{"compound": "hexagonal Co5CuGe3", "space_group": "No. 193", "method": "PET-OMat-S (machine-learned potential)", "bulk modulus K [GPa]": 182}